First-principles data

[hybrid DFT (HSE06)] wurtzite aluminum nitride, point defect Pt_Al, charge -1, spin 1, about Cs symmetry, nucleus: Pt with 4 N at 2.11 to 2.17 Å, part of the defect and with the most spin (remark: transition-metal guests' couplings missed their lab check; much of the isotropic part may be the PAW potential's error; the orbital term is left out, and may be large): isotropic ¹⁹⁵Pt hyperfine coupling a = -669 MHz
[HSE06 at r2SCAN's lattice] rhombohedral perovskite LAO, N_O-Mg_Al complex, charge +4, C1 symmetry: mean distance from N to 2 O neighbours (for the defect's N) = 1.250 Å, mean distance from Mg to 4 O neighbours (for the defect's Mg) = 1.921 Å
[RPBE//rev-vdW-DF2] reaction Al(EtCp)Cl2* → AlCl2* + (EtCp)* on Al-terminated Ni2Al3(10-11): activation barrier from the adsorbed reactant = 0.71 eV, energy of the transition state relative to the gas-phase reactant = -0.55 eV
[LDA on rescaled PBEsol geometries] molybdenum disilicide, [3-31] step on the (110) surface, C11b structure, unreconstructed, one layer high (remark: not checked against measurements; fitted to a few narrow terraces): step-step repulsion coefficient A (in an energy per length of A/w² for terraces of width w) = 360 meV Å
[ωB97M-V/SMD//B3LYP-D4] the aqueous cleavage of the Si-N bond of SiF3-NHCH3 (a cluster model of SiCN) by OH⁻, 3 further explicit waters, etchant at 1 mol/L, associative path (remark: this method missed its lab check): Gibbs energy of the reactant complex relative to the separated reactants (25 °C) = 37.0 kJ/mol, Gibbs energy of the first transition state relative to the separated reactants (Si-O forms, 25 °C) = 37.5 kJ/mol, Gibbs energy of the first intermediate relative to the separated reactants (adduct, 25 °C) = 15.7 kJ/mol, Gibbs energy of the second intermediate relative to the separated reactants (adduct, 25 °C) = -68.0 kJ/mol, Gibbs energy of the third transition state relative to the separated reactants (3 H transfers, 25 °C) = -27.5 kJ/mol, Gibbs energy of the third intermediate relative to the separated reactants (adduct, 25 °C) = -74.7 kJ/mol
[PBEsol on HSE06 geometries] rutile germania, point defect Hg_Ge, charge +1, spin 1/2, about D2h symmetry, nucleus: Hg with 6 O at 2.00 to 2.08 Å, part of the defect and with the most spin (remark: the isotropic part lacks core polarization): isotropic ¹⁹⁹Hg hyperfine coupling a = -300 MHz, axial ¹⁹⁹Hg hyperfine coupling b (A∥ = a + 2b) = 136 MHz
[r2SCAN molecular dynamics] gallium(III) nitride (P6_3mc, #186), knocked-on nitrogen atom, wurtzite structure, bonded to 4 Ga, 192-atom cell at 0 K, kicked along [-0.79 -0.21 1 -0.34], 40° from pointing at a bonded neighbour, on a line that passes 1.2 Å from the Ga atom 1.5 Å ahead, one trajectory after a recoil of 42.8 eV: kinetic energy of the struck atom (at 293.73 fs) = 1.05 eV, kinetic energy of the struck atom (at 440.4 fs) = 0.09 eV
[DFT (PBEsol)] α-cristobalite SiO2(101) with 4.9 single silanols per nm², band of the O-H stretch of weakly hydrogen-bonded OH bonded to Si (the lower in wavenumber of 2 such; one mode per cell) at the reacting site after the step O-H* + HfCp2Me2 → O-Hf(C5H5)2Me* + CH4, 1.6 nm² cell (remark: not checked against measurements; the product may have lower forms; rough, from few k-points): infrared intensity (per cell, summed over both in-plane directions) = 1300 km/mol
[DFT (r2SCAN)] monoclinic zirconium dioxide (P2_1/c, #14), Si_Zr-Cl_O complex, charge -1, on the O site with 3 Zr at 2.05 to 2.16 Å: Bader charge of O (one atom 1.9 Å from the defect's centre) = -1.48 e, Bader charge of O (one atom 2.4 Å from the defect's centre) = -1.52 e, Bader charge of O (one atom 2.5 Å from the defect's centre) = -1.30 e, Bader charge of Zr (one atom 2.8 Å from the defect's centre) = 2.54 e, Bader charge of O (one atom 3.0 Å from the defect's centre, the lower in value of 2 sorts there) = -1.30 e, Bader charge of O (one atom 3.0 Å from the defect's centre, the higher in value of 2 sorts there) = -1.24 e
[r2SCAN+rVV10] a single Re adatom on Mo(110) (remark: this method missed its lab check on metal adatoms): adsorption energy from the free atom (negative if bound) = -6.488 eV
[LAK on r2SCAN geometries] In2O3 (Ia-3) with Re on 3.12% of the In sites (9.5×10²⁰ cm⁻³), periodic array of neutral dopants, site beside 6 O, at the undoped r2SCAN lattice, site symmetry -3, no spin-orbit coupling (remark: not checked against measurements): Fermi level above the conduction band edge (undoped host with as many electrons in jellium) = 1.174 eV
[LAK on r2SCAN geometries] amorphous multicomponent oxide with In, Ga and Zn cations in a mole ratio of 5:1:6, In atom (bonded to 5 O; 2.94 Å from the defect) at an O vacancy holding two H (charge +2; as one H on metal and a hydroxyl; the missing O was bonded to 2 In and 1 Ga; nearest metals Ga at 1.8 Å, In at 2.3 Å, In at 2.4 Å, Zn at 3.4 Å and Zn at 3.7 Å) (remark: such values missed their lab check, which had only other elements; a learned potential made the glass): quadrupole coupling C_Q of ¹¹⁵In = 172 MHz